WSTe in R3m, at 1 GPa | DFT (LDA) | computed lowest direct bandgap: 1.343 eV
ordered Hf$_{0.25}$Zr$_{0.5}$Ti$_{0.25}$O$_2$ in No. 111, -1.5% uniaxial strain along [001] | DFT-PBEsol | computed lowest direct bandgap: 3.401 eV